Calculated properties

orthorhombic perovskite-structured CaSnO₃(001)–Cu(111) interface by r²SCAN+rVV10 with HSE06 band edges → ΦBn 0.94 eV
GdB2 on 3C-SiC(001) by r²SCAN with HSE06 band edges (remark: this method failed its lab check; 4f levels left out) → ΦBn 0.54 eV, ΦBp 1.68 eV
CoSi₂(001) contact on Si₀.₅Ge₀.₅(001) with S at the Ge or Si site of the interface, 1.62×10¹⁴/cm² by r2SCAN (remark: another sort of site lies lower; a nearly equal site gives another shift; the Fermi level reaches a band edge; a lone dopant may differ; an idealized interface; this method failed its lab check) → Schottky barrier height for electrons, φBn 0.56 eV, φB,p 0.04 eV
BeTe(110)/Eu interface by r²SCAN with HSE06 band edges (remark: this method failed a lab check: a barrier's change between two contacts on one III–V crystal; this method failed a lab check: a barrier's change between two nitrides or other such compounds on Si or Ge) → ΦBn 1.17 eV, ΦBp 1.24 eV
Fm-3m TbTe(100) contact to Pn-3m Ag₂O(100) by r²SCAN+rVV10 with HSE06 band edges (remark: this method failed a lab check: a barrier's change between two metals on one substrate; 4f levels left out) → ΦBn -0.06 eV, ΦBp 1.09 eV
Mo on InP(001) by r²SCAN with HSE06 band edges (remark: this method failed a lab check: a barrier's change between two contacts on one III–V crystal; this method failed a lab check: a barrier's change between two nitrides or other such compounds on Si or Ge) → ΦBn 0.33 eV, ΦBp 1.01 eV
Cd₂SeTe(110)/Pd₅In₃ interface by r²SCAN with HSE06 band edges (remark: this method failed its lab check) → ΦBn -0.02 eV, ΦBp 1.12 eV
Fm-3m TiN(100) on Fdd2 Sr3As4(010) by r²SCAN+rVV10 with HSE06 band edges (remark: this method failed a lab check: a barrier's change between two metals on one substrate) → ΦBn 0.07 eV, ΦBp 1.06 eV
a-SiZrO₄/Si by r²SCAN with hybrid band edges (remark: a learned potential made the glass; this method failed its lab check) → conduction-band edge of SiZrO₄ above that of Si 1.685 eV, valence-band edge of Si above that of SiZrO₄ 4.507 eV
Hf2Si on Si(110), with segregated Ge by r²SCAN with HSE06 band edges (remark: this method failed its lab check) → ΦBn 0.37 eV, ΦBp 0.74 eV
SiGe(100)/MoPt₂Si₃ interface by r²SCAN with HSE06 band edges (remark: this method failed its lab check) → ΦBn 0.74 eV, ΦBp 0.29 eV
a-Er₀.₅Si₀.₅O₁.₂₇N₀.₃₂/1L MoS₂ by r²SCAN with hybrid band edges (remark: a learned potential made the glass; this method failed its lab check; 4f levels left out) → conduction-band edge of Er₀.₅Si₀.₅O₁.₂₇N₀.₃₂ above that of MoS₂ 2.751 eV, valence-band edge of MoS₂ above that of Er₀.₅Si₀.₅O₁.₂₇N₀.₃₂ 0.829 eV
InGaAs₂(001)/YPd₃ interface by r²SCAN with HSE06 band edges (remark: this method failed its lab check) → ΦBn -0.14 eV, ΦBp 0.66 eV
Fm-3m TiC(100) contact to Pa-3 MgSe₂(100) by r²SCAN+rVV10 with HSE06 band edges (remark: this method failed a lab check: a barrier's change between two metals on one substrate) → ΦBn 1.93 eV, ΦBp 0.73 eV
H-terminated diamond(111)/RhO₂ interface by r²SCAN with HSE06 band edges (remark: this method failed its lab check) → ΦBn 4.76 eV, ΦBp 0.53 eV
Si(100)/Ni₃Si interface, with Pt segregation by r²SCAN with HSE06 band edges (remark: this method failed its lab check) → ΦBn 0.75 eV, ΦBp 0.37 eV